DFT results

[LC-ωPBE-D3(BJ)/SMD//B3LYP-D4] breaking of the Zr-O bond in a cluster model of ZrO2, Zr(OH)3-OZr(OH)3, on reaction with H3PO4 in the aqueous phase, 1 further explicit water, etchant at 1 mol/L, an alternative to the lowest path found, a path on which the metal first binds the new group (remark: this method missed its lab check; the metal has fewer neighbors than in many solids, so may react far more easily than its film; the metal may hold too few waters; ωB97M-V's barriers on metals are below measured ones; forms with a further bridge, which can be much lower, were left out): Gibbs energy barrier at 25 °C (largest rise from the reactants or any minimum reached first) = 52.4 kJ/mol
[ωB97M-V/SMD//B3LYP-D4] W–O bond cleavage in WO2(OH)-OWO2OH (a cluster model of WO3) by H2PO4⁻ in aqueous solution, 3 further explicit waters, etchant at 1 mol/L, an alternative to the lowest path found, a path on which the metal first binds the new group (remark: this method missed its lab check; the metal has fewer neighbors than in many solids, so may react far more easily than its film; the metal may hold too few waters; ωB97M-V's barriers on metals are below measured ones; forms with a further bridge, which can be much lower, were left out): Gibbs energy barrier at 25 °C (largest rise from the reactants or any minimum reached first) = 43.8 kJ/mol